1. B2 magnesia: hybrid DFT (HSE06) computed direct band gap 5.29 eV [experimental value: MgO (magnesia, Fm-3m): band gap 7.8 eV]